1. the reaction tmeda* → CH3N(CH3)CH2CHN(CH3)CH3* + H* on Al-terminated NiAl(100), tmeda: tetramethylethylenediamine: harmonic transition-state theory on r²SCAN+rVV10//rev-vdW-DF2 (remark: the same calculation in rev-vdW-DF2 missed its lab check on barriers) log10 of the forward rate constant in s⁻¹ at 200 °C 1.3, log10 of the forward rate constant in s⁻¹ at 300 °C 3.4, log10 of the forward rate constant in s⁻¹ at 400 °C 4.8, log10 of the reverse reaction rate per site in s⁻¹ at unit coverages and 300 °C -4.2, log10 of the reaction probability per gas-surface collision at 300 °C -0.4
2. reaction Ir(chd)* + O* → Ir(cyclo[CH2CHCHCHCHCH])* + OH* on Ir(100), chd: 1,3-cyclohexadiene: harmonic transition-state theory on r²SCAN+rVV10//rev-vdW-DF2 (remark: the same calculation in rev-vdW-DF2 missed its lab check on barriers) log10 of the forward rate constant in site⁻¹ s⁻¹ at 200 °C and unit coverages 4.7, log10 of the forward rate constant in site⁻¹ s⁻¹ at 300 °C and unit coverages 6.1, log10 of the forward rate constant in site⁻¹ s⁻¹ at 400 °C and unit coverages 7.1, log10 of the reverse reaction rate per site in s⁻¹ at unit coverages and 300 °C 1.7
3. reaction Ru(dmbd)(CO)3* → Ru(CH3C(CH)C(CH2)CH3)(CO)3* + H* on Ru(0001) precovered with 3.8 CO per nm², 1.59 nm² cell, dmbd: 2,3-dimethylbutadiene: harmonic transition-state theory on rev-vdW-DF2 (remark: this method missed its lab check on clean surfaces' barriers; a ligand is bound by another atom than usual; an adsorbed state may be short-lived; may be too fast, as any rise to the separated fragments isn't counted) log10 of the forward rate constant in s⁻¹ at 200 °C 10.7, log10 of the forward rate constant in s⁻¹ at 300 °C 11.1, log10 of the forward rate constant in s⁻¹ at 400 °C 11.5
4. breakdown of CCHCHCCO already adsorbed on platinum (111) into CCHCHC* and CO*: harmonic transition-state theory on RPBE//rev-vdW-DF2 log10 of the forward rate constant in s⁻¹ at 200 °C 3.4, log10 of the forward rate constant in s⁻¹ at 300 °C 5.1, log10 of the forward rate constant in s⁻¹ at 400 °C 6.3, log10 of the reverse reaction rate per site in s⁻¹ at unit coverages and 300 °C 0.1